crystal & case & method & remark & quadrupole coupling C_Q of ⁷¹Ga [MHz] \\
\hline
a-InGaZnO4 (cooling rate 3 K/ps) & Ga atom (bonded to 4 O; 3.85 Å from the defect) at an O vacancy (charge +2; the missing O was bonded to 1 In, 1 Ga and 2 Zn; nearest metals Zn at 2.1 Å, In at 2.2 Å, Zn at 2.3 Å, Ga at 2.6 Å and Ga at 3.6 Å) & LAK on r²SCAN geometries & such values missed their lab check; a learned potential made the glass; includes a lasting rearrangement of the glass & -10.6 \\